DFT results

Fe2CsSiAs in I4mm, FM / DFT-PBEsol / density of states within about 0.4 eV of the Fermi level: 0.801 states/eV per atom / spin polarisation near the Fermi level: -62.87 % / largest spin moment on one atom: 1.349 μB